First-principles data

HSE06 gives S on O's site next to a vacancy of O in monoclinic HfO2 (P21/c) (charge -1, spin 1/2, on the O site with 3 Hf at a mean 2.08 Å and the O site with 3 Hf at a mean 2.08 Å, about C1 symmetry, nucleus: O with 4 Hf at 2.14 to 2.26 Å, 2.14 Å from the atom with the most spin) (remark: this charge is never the stable one; the sign means little, as η is near 1) a quadrupole coupling eQVzz/h of ¹⁷O of 0.28 MHz and a field-gradient asymmetry η of 0.94.

DD-PBE0 on HSE06 geometries predicts that Tc on Al's site in α-Al2O3 (R-3c) (charge +2, spin 1, about C1 symmetry, nucleus: O with 1 Tc at 1.87 Å and 3 Al at 1.91 to 2.11 Å, 1.87 Å from the atom with the most spin) (remark: the sign means little, as η is near 1) has a quadrupole coupling eQVzz/h of ¹⁷O of 3.25 MHz.